Computed values

Hf4RhIr2 (R-3m); r²SCAN; volume per atom: 19 Å³ per atom
YFeGa5 (P4/mmm); r²SCAN; volume per atom: 17 Å³ per atom